{"formula": "Ag3Cu2Al3", "sg": "P3m1", "case": "neutral Al-on-Cu antisite (next to 3 Al and 9 Cu), 32-atom cell", "xc": "HSE06", "density of states within about 0.4 eV of the Fermi energy [states/eV per atom]": 0.265}
{"formula": "TiMoNi4Si9", "sg": "Cm", "case": "Co substituting for Ni (site 4 of 4), 1 in 12", "xc": "optPBE-vdW", "density of states within about 0.4 eV of the Fermi energy [states/eV per atom]": 0.431}
{"formula": "SrMoF6 (strontium molybdenum fluoride)", "sg": "C2", "xc": "LDA", "magnetic moment [Bohr magnetons per atom]": 0.25}
{"formula": "cesium tribromide (CsBr3)", "sg": "Pnma", "case": "(001)-oriented surface, film thickness 14.3 Å", "xc": "WC", "calculated VBM–CBM gap [eV]": 2.31}
{"formula": "Sc2MnFeCGe2", "sg": "Cm", "case": "(010) surface, 5.5 Å film", "xc": "PBEsol", "density of states within about 0.2 eV of the Fermi energy [states/eV per atom]": 0.779, "spin polarization near E_F [%]": 1.90, "maximum atom-resolved spin moment [μ_B]": 1.793}
{"formula": "Ti2RhNiSb2 (titanium rhodium nickel antimonide)", "sg": "R3m", "case": "gallium substituting for antimony (next to 3 Ni, 1 Rh and 6 Ti), substitution level 1/8", "xc": "r2SCAN+rVV10", "density of states within about 0.4 eV of the Fermi energy [states/eV per atom]": 0.662}
{"formula": "K2ScRuO6 (potassium scandium ruthenium oxide)", "sg": "Fm-3m", "case": "rubidium substituting for potassium, substitution level 1/8", "xc": "mBEEF", "remark": "doubtful: it includes the strain energy of another functional's geometry", "ΔE_sub [eV]": 0.42}
{"formula": "Hf2Te (hafnium telluride)", "case": "(100) thin film, ca. 8 Å thick, outermost hafnium exchanged for titanium", "xc": "HISS", "maximum atom-resolved spin moment [μ_B]": 1.147}
{"formula": "Ba2Cu2SSe2", "sg": "C2/m", "case": "nickel substituting for copper, substitution level 1/8", "xc": "r2SCAN", "ΔE_sub [eV]": 0.55}
{"formula": "Ti5CrN6 (titanium chromium nitride)", "sg": "C2/m", "case": "(010)-oriented surface, film thickness 13.3 Å", "xc": "PBEsol", "remark": "not the ground state", "average nearest-neighbor distance ⟨d_NN⟩ [Å]": 2.040, "separation of the film's two opposite outermost atomic planes [Å]": 11.82, "min. internuclear distance [Å]": 1.970}
{"formula": "Ca3Mg4 intermetallic", "sg": "P63/m", "case": "(0001)-oriented surface, film thickness 5.4 Å", "xc": "HSE06", "calculated VBM–CBM gap [eV]": 0.00}
{"formula": "Ni2CuTe2S4", "sg": "Cm", "xc": "HSE06+D3(BJ)", "remark": "doubtful: the cell and its end members may not have kept one structure", "energy relative to the composition-weighted average of Ni2CuTe6 and Ni2CuS6 in their C2/m forms [meV/atom]": 66.11}
{"formula": "Li3CeSb2 (lithium cerium antimonide)", "sg": "P-3m1", "xc": "PBEsol+SOC", "calculated VBM–CBM gap [eV]": 0.00}
{"formula": "In4Ga3Sb7 (indium gallium antimonide)", "sg": "R3", "case": "sulfur substituting for antimony (site 2 of 3), substitution level 1/14", "xc": "HSE06", "remark": "doubtful", "ΔE_sub [eV]": 0.41}
{"formula": "TiNi9Sb2", "sg": "P4/mmm", "case": "neutral Sb-on-Ti antisite, 48-atom cell", "xc": "r2SCAN", "average outward displacement of the defect's nearest neighbors [Å]": 0.050, "displacement d_max of the most displaced host atom [Å]": 0.054}
{"formula": "TiNbZn4 intermetallic", "sg": "F-43m", "case": "neutral boron interstitial, supercell of 24 atoms", "xc": "r2SCAN+SOC", "density of states within about 0.4 eV of the Fermi energy [states/eV per atom]": 0.699}